{"formula": "Mn2PtO6", "sg": "P-31m, No. 162", "case": "gap: own, wavelength: 589, thickness: 500", "xc": "r2SCAN+U", "calculated optical absorption edge minus bandgap [eV]": 0.22, "calculated Kane parameter Ep for the transition across the lowest direct bandgap [eV]": 0.00, "RI at 589 nm": 3.63, "optical birefringence at 589 nm": 0.138}
{"formula": "Hg2WO4", "sg": "C2/c, No. 15", "xc": "an independent-particle absorption spectrum (r2SCAN, shifted to HSE06's gap)", "calculated optical absorption edge minus bandgap [eV]": 0.16, "optical birefringence at 589 nm": 0.539, "RI at 589 nm": 2.47}
{"formula": "GaGeSe", "sg": "R-3m, No. 166", "xc": "an independent-particle absorption spectrum (r2SCAN+D4, shifted to HSE06's gap)", "calculated optical absorption edge minus bandgap [eV]": 0.14, "optical birefringence at 589 nm": 0.014, "RI at 589 nm": 3.35}
{"formula": "chalcopyrite LiInTe2", "case": "gap: G0W0, wavelength: 589, thickness: 500", "xc": "an independent-particle absorption spectrum (r2SCAN+rVV10, shifted to G0W0's gap)", "calculated optical absorption edge minus bandgap [eV]": 0.07, "RI at 589 nm": 2.69, "optical birefringence at 589 nm": 0.013}
{"formula": "BeSi3H6", "sg": "P-1", "xc": "an independent-particle absorption spectrum (r2SCAN, shifted to HSE06's gap)", "calculated optical absorption edge minus bandgap [eV]": 0.48, "optical birefringence at 589 nm": 0.547, "RI at 589 nm": 2.04}
{"formula": "LiBO2", "sg": "R-3m, No. 166", "case": "gap: HSE06, wavelength: 589, thickness: 500", "xc": "an independent-particle absorption spectrum (r2SCAN, shifted to HSE06's gap)", "calculated optical absorption edge minus bandgap [eV]": 1.04, "RI at 589 nm": 1.59, "optical birefringence at 589 nm": 0.270}
{"formula": "BiCrO3", "sg": "R3c, No. 161", "case": "gap: G0W0, wavelength: 193, thickness: 500", "xc": "an independent-particle absorption spectrum (r2SCAN+U, shifted to G0W0's gap)", "calculated optical absorption edge minus bandgap [eV]": 0.16, "RI at 193 nm": 2.20, "optical birefringence at 193 nm": 0.223}
{"formula": "K6LiCu3Si2As6", "sg": "R32, No. 155", "xc": "an independent-particle absorption spectrum (r2SCAN, shifted to HSE06's gap)", "calculated optical absorption edge minus bandgap [eV]": 0.06, "optical birefringence at 589 nm": 1.388, "RI at 589 nm": 3.26}
{"formula": "CuSbTeSe", "sg": "P3m1, No. 156", "xc": "an independent-particle absorption spectrum (r2SCAN, shifted to HSE06's gap)", "calculated optical absorption edge minus bandgap [eV]": 0.14, "optical birefringence at 589 nm": 1.015, "RI at 589 nm": 4.11}
{"formula": "W5Si3Te3Se7S6", "sg": "Pm, No. 6", "case": "gap: HSE06, wavelength: 589, thickness: 500", "xc": "an independent-particle absorption spectrum (r2SCAN+rVV10, shifted to HSE06's gap)", "calculated optical absorption edge minus bandgap [eV]": 0.01, "RI at 589 nm": 3.34, "optical birefringence at 589 nm": 1.022}
{"formula": "NbMoO4", "sg": "P212121", "case": "gap: own, wavelength: 589, thickness: 30", "xc": "r2SCAN+U", "calculated optical absorption edge minus bandgap [eV]": 0.03, "calculated Kane parameter Ep for the transition across the lowest direct bandgap [eV]": 0.10, "RI at 589 nm": 2.58, "optical birefringence at 589 nm": 0.166}
{"formula": "FeMoO3", "sg": "R3c, No. 161", "xc": "r2SCAN+U", "calculated optical absorption edge minus bandgap [eV]": 0.03, "optical birefringence at 589 nm": 0.439, "RI at 589 nm": 2.91}
{"formula": "cristobalite-like GeSe2", "sg": "I-42d, No. 122", "case": "gap: HSE06, wavelength: 589, thickness: 500", "xc": "an independent-particle absorption spectrum (r2SCAN+rVV10, shifted to HSE06's gap)", "calculated optical absorption edge minus bandgap [eV]": 0.47, "RI at 589 nm": 2.94, "optical birefringence at 589 nm": 0.048, "observed": "GeSe2 (phase not stated): refractive index 2.83 (at 589 nm, middle principal value)"}
{"formula": "GaAsHBr", "sg": "P3m1", "xc": "an independent-particle absorption spectrum (r2SCAN, shifted to HSE06's gap)", "calculated optical absorption edge minus bandgap [eV]": 0.01, "optical birefringence at 589 nm": 0.670, "RI at 589 nm": 2.73}
{"formula": "SiTeSe", "sg": "C2/m, No. 12", "xc": "an independent-particle absorption spectrum (r2SCAN+rVV10, shifted to HSE06's gap)", "calculated optical absorption edge minus bandgap [eV]": 0.66, "optical birefringence at 589 nm": 0.670, "RI at 589 nm": 2.82}
{"formula": "Mn5TiO12", "sg": "Cmmm", "case": "gap: HSE06, wavelength: 193, thickness: 500", "xc": "an independent-particle absorption spectrum (r2SCAN, shifted to HSE06's gap)", "calculated optical absorption edge minus bandgap [eV]": 0.24, "RI at 193 nm": 2.37, "optical birefringence at 193 nm": 0.488}
{"formula": "Ta2O3Br3", "sg": "Amm2", "case": "gap: G0W0, wavelength: 589, thickness: 500", "xc": "an independent-particle absorption spectrum (r2SCAN, shifted to G0W0's gap)", "calculated optical absorption edge minus bandgap [eV]": 0.31, "RI at 589 nm": 1.95, "optical birefringence at 589 nm": 0.185}
{"formula": "Mn3NbO8", "sg": "P1, No. 1", "case": "gap: HSE06, wavelength: 163, thickness: 500", "xc": "an independent-particle absorption spectrum (r2SCAN, shifted to HSE06's gap)", "calculated optical absorption edge minus bandgap [eV]": 0.45, "RI at 163 nm": 1.84, "optical birefringence at 163 nm": 0.171}
{"formula": "ordered In0.5Al0.5TeI", "sg": "Pc, No. 7", "xc": "an independent-particle absorption spectrum (r2SCAN+rVV10, shifted to HSE06's gap)", "calculated optical absorption edge minus bandgap [eV]": 0.21, "optical birefringence at 589 nm": 0.071, "RI at 589 nm": 2.69}
{"formula": "DyTaN2Se", "sg": "P3m1, No. 156", "xc": "an independent-particle absorption spectrum (r2SCAN, shifted to G0W0's gap)", "remark": "4f levels left out", "calculated optical absorption edge minus bandgap [eV]": 0.96, "optical birefringence at 589 nm": 0.134, "RI at 589 nm": 3.26}
{"formula": "BaWO3F2", "sg": "P21, No. 4", "case": "gap: HSE06, wavelength: 355, thickness: 500", "xc": "an independent-particle absorption spectrum (r2SCAN, shifted to HSE06's gap)", "calculated optical absorption edge minus bandgap [eV]": 0.06, "RI at 355 nm": 1.90, "optical birefringence at 355 nm": 0.152}
{"formula": "ZrNbO3N", "sg": "P21/c", "case": "gap: G0W0, wavelength: 589, thickness: 500", "xc": "an independent-particle absorption spectrum (r2SCAN, shifted to G0W0's gap)", "calculated optical absorption edge minus bandgap [eV]": 0.06, "RI at 589 nm": 2.66, "optical birefringence at 589 nm": 0.199}
{"formula": "Bi3RuO7", "sg": "P-1, No. 2", "case": "gap: HSE06, wavelength: 193, thickness: 500", "xc": "an independent-particle absorption spectrum (r2SCAN, shifted to HSE06's gap)", "calculated optical absorption edge minus bandgap [eV]": 0.29, "RI at 193 nm": 2.43, "optical birefringence at 193 nm": 0.333}
{"formula": "ordered LiTa0.5Nb0.5O3", "sg": "R3, No. 146", "xc": "an independent-particle absorption spectrum (r2SCAN, shifted to HSE06's gap)", "calculated optical absorption edge minus bandgap [eV]": 0.07, "optical birefringence at 589 nm": 0.059, "RI at 589 nm": 2.17}